First-principles data

crystal; symmetry; system; functional; remark; result
YAl2InO6; No. 148; -; r²SCAN; without LO-TO splitting; highest Γ-point phonon frequency 683 cm^-1
LiSrP; No. 187; -; r²SCAN; -; "mean clamped-ion dielectric constant 7.069; mean long-wavelength refractive index 2.659"
CaTlSbBr3Cl3; No. 1; -; PBEsol; doubtful; electron effective mass m* 1.06 m_e
MgCdZn3S5; No. 160; -; r²SCAN; without LO-TO splitting; highest Γ-point phonon frequency 398 cm^-1
NiPtPd8Bi2; No. 12; -; r2SCAN+SOC; -; average DOS within approximately ±0.4 eV of the Fermi level 0.832 states/eV per atom
Ag2InGaSe2Te2; No. 5; +2% (001) biaxial strain; PET-OMAD-S+D3(BJ) (machine-learned potential); without LO-TO splitting; highest Γ-point phonon frequency 219 cm^-1
TaRh3Zn2; P4/mmm; -; PBEsol; -; lowest optical phonon frequency at Γ (imaginary shown as negative) 90.77 cm^-1
Li2MoOF5; No. 8; -; PBEsol; -; "arithmetic mean of the Voigt and Reuss shear moduli 34.97 GPa; Young's modulus (Voigt–Reuss–Hill average) 87.11 GPa; highest spin moment of any atom 0.510 Bohr magnetons; VRH Poisson's ratio 0.245; v_L (polycrystal) 5.204 km s⁻¹; polycrystalline transverse sound velocity 3.022 km s⁻¹"